Simulation summary

* Langmuir–Hinshelwood step Si2H6* + I* → SiH3SiH2* + HI* on I-precovered (5.2 I per nm²), Si-terminated NbSi2(10-12), 1.53 nm² cell: rev-vdW-DF2 (remark: the barrier may be too high, as the path starts above the reactants' lowest state; the layer rearranges into a higher form than its reference, and a lower one may exist) breaking Si-H bond distance at the TS 1.90 Å, length of the forming H-I bond in the transition state 1.90 Å, modulus of the imaginary harmonic frequency of the transition structure on a rigid slab 428 1/cm, Bader charge on the adsorbate in the transition state (net) -0.21 e, zero-point energy correction to the forward activation energy -0.11 eV
* elementary step Si2H6* ⟶ SiH3SiH2* + H* on an Ir(211) surface precovered with hexafluoroacetylacetonate at 1.6 nm⁻², 1.82 nm² cell, hfac: hexafluoroacetylacetonate: rev-vdW-DF2 breaking Si-H bond distance at the TS 1.71 Å, modulus of the imaginary harmonic frequency of the transition structure on a rigid slab 59 1/cm, Bader charge on the adsorbate in the transition state (net) 0.36 e, zero-point energy correction to the forward activation energy 0.00 eV